Calculated properties

We ran HISS on Mg_Ga near the pseudomorphic Al0.25Ga0.75N/GaN(0001) heterointerface (3.7 Å inside GaN from interface 1, Al0.25Ga0.75N/GaN on the (0001) Ga face) (remark: one site in one model; shallow levels aren't counted) and found that its thermodynamically stable charge state for E_F at the GaN valence band maximum is 0.00 e and its q(E_F = E_CBM), GaN is -1 e.
We ran r2SCAN on the Ga vacancy-H complex in the near-interface region of SiO2 on polar faces of GaN (3.3 Å inside GaN from interface 1, SiO2/GaN on the (0001) Ga face) (remark: one site in one model; shallow levels aren't counted) and found that its thermodynamically stable charge state for E_F at the GaN valence band maximum is 0.00 e and its q(E_F = E_CBM), GaN is -2 e.
When C on Ga's site near the interface of Al2O3 on GaN(0001) (5.9 Å into the GaN from interface 1, the Ga face, (0001), of GaN against Al2O3) is calculated with HSE06 (remark: one site in one model; shallow levels aren't counted), the thermodynamically stable charge state for E_F at the GaN valence band maximum is 2 e and the q(E_F = E_CBM), GaN is 1 e.
We ran HSE06 on a near-interface interstitial H atom in the Al2SiO5-on-GaN(0001) stack (GaN side of interface 2, 5.1 Å in, N face (000-1) against Al2SiO5, bonds to 1 N when q = +1, to 3 Ga when q = -1) (remark: one site in one model; shallow levels aren't counted) and found that its thermodynamically stable charge state for E_F at the GaN valence band maximum is 1 e and its q(E_F = E_CBM), GaN is -1 e.